Computed values

| formula | space group | system | functional | remark | d_min(Pd–As), q = +1 [Å] | off-centre displacement of the Pd atom at charge +1 [Å] | d_min(Pd–As), q = 0 [Å] | off-centre displacement of the Pd atom at charge 0 [Å] | d_min(Pd–As), q = -1 [Å] | off-centre displacement of the Pd atom at charge -1 [Å] |
|---|---|---|---|---|---|---|---|---|---|---|
| luzonite Ga3AlAs4 | P-43m | Pd on Al's site, an ordered alloy | DFT (r2SCAN) | this charge state isn't settled | 2.41 | 0.23 | 2.41 | 0.24 | 2.43 | 0.15 |